Within derived from AMSET without the carriers' screening of phonons (r2SCAN's bands fitted to HSE06's, with spin-orbit coupling), and from the phonons' Boltzmann equation (r2SCAN+rVV10), Zn2AuInTe4 (Pc) (temperature: 300) is found to have a peak n-type ZT at 300 K with the calculated lattice thermal conductivity of 0.16.
Within derived from AMSET without the carriers' screening of phonons (r2SCAN's bands fitted to HSE06's, with spin-orbit coupling), and from the phonons' Boltzmann equation (r2SCAN+rVV10), In4Se2S (Pnnm, orthorhombic) (temperature: 300) is found to have a peak n-type ZT at 300 K with the calculated lattice thermal conductivity of 0.16.
Within derived from AMSET without the carriers' screening of phonons (r2SCAN's bands fitted to HSE06's, with spin-orbit coupling), and from the phonons' Boltzmann equation (r2SCAN+rVV10), TlInSeS (R3m, rhombohedral) (temperature: 300) is found to have a peak n-type ZT at 300 K with the calculated lattice thermal conductivity of 0.17.